Computed values

compound	space group	case	method	remark	result	measured
(100) CdSSeZn surface	Pmn21, #31	6.1 Å thick layer	HISS	-	ionization potential 6.87 eV	-
(100) Gd2S3-type scandia surface	-	8.4 Å thick layer	HISS	-	calculated smallest direct gap 5.240 eV	bulk Sc2O3 (cubic, Ia-3): band gap 6.0 eV
(010) La3O6Sc surface	Amm2, #38	4.7 Å thick layer	HSE12s+SOC	doubtful: the cell's symmetry or starting geometry may have kept it from a lower structure	calculated band gap 2.17 eV	-
(110) Au2HfZr3 surface	P4mm, #99	9.2 Å thick layer	LDA	-	work function 3.55 eV	-
Ba2S3SeZn2	Pm, #6	-	PBEsol	-	volume 31.3 Å³/atom	-
Al4Ba7Ge9	Fmm2, #42	mercury substituting for aluminum (4-fold site), sublattice concentration 1/8	r2SCAN	-	density of states within about 0.4 eV of the Fermi level 0.305 states/eV per atom	-
SSb2Te2	Pm, #6	2D form, 1 monolayer	rVV10	-	electron effective mass 0.12 m_e	-
H2NaO4S2	C2, #5	-	DD-r2SCANH	-	calculated widest gap near the Fermi level 7.546 eV; calculated gap between filled and empty levels 7.546 eV	-
Cs2MoOBr5	I4mm	N substituting for O, 1 in 4	r2SCAN+rVV10	-	net spin moment of the cell 3 μB; largest spin moment on one atom 0.473 μB	-
(100) Ca2HfO4 surface	Pbam, #55	8.5 Å thick layer	GW (G0W0 from r2SCAN)	-	calculated band gap 3.98 eV	-
(001) Rh2Zn surface	I4/mmm, #139	5.5 Å thick layer	PET-OMAD-S (machine-learned potential)	-	surface energy 2.84 J/m2	-
BeMg2SSeTe	Cm, #8	-	HSE06	-	formation energy -1.10 eV/atom	-
(10-10) AuScSn surface	P63mc, #186	15.7 Å thick layer	PBEsol	-	surface energy 1.50 J/m2	-
AlB3N4	R3m	(11-20) surface, 4.0 Å film	HSE06	-	surface energy 1.97 J/m2	-
Bi3C2SbY8	Amm2, #38	-	HSEsol+SOC	-	density of states within about 0.4 eV of the Fermi level 0.622 states/eV per atom	-
wolframite-type scandium tantalate	-	silver substituting for scandium, sublattice concentration 1/4	optB86b-vdW	-	net spin moment of the cell 1.991 μB; largest spin moment on one atom 0.727 μB	-
IrRuSnTi	I-4m2, #119	bismuth substituting for tin, sublattice concentration 1/8	HSE06	-	substitution energy 1.71 eV	-
(100) Sc2Se surface	Pnma, #62	14.4 Å thick layer	HSE06	-	calculated band gap 0.00 eV	-
scandium thiophosphate	-	2D form	LDA	-	ionization potential 6.52 eV	-
2H-tantalum diselenide	P63/mmc, #194	lead substituting for tantalum, dopant: Pb, 12.5%	rVV10	doubtful: a reported test of magnetic order or of stability may not show what is said of it	density of states within about 0.4 eV of the Fermi level 0.667 states/eV per atom	-
CaH4O6Se	C2/c, #15	sulfur substituting for oxygen (next to 2 H and 1 Se), sublattice concentration 1/12	HSE06	-	calculated widest gap near the Fermi level 4.377 eV; calculated gap between filled and empty levels 4.377 eV	-
GaIn3N6Sc2	Pm, #6	neutral indium-on-scandium antisite defect (site 2 of 2), 24-atom supercell	B3LYP	-	calculated widest gap near the Fermi level 1.814 eV; calculated gap between filled and empty levels 1.814 eV	-
NbO8Sr3Ta	R3m, #160	-	LDA	-	formation energy -3.26 eV/atom	-
(010) Cd4HgSeTe4 surface	Cm, #8	4.5 Å thick layer	r2SCAN	-	ionization potential 5.57 eV	-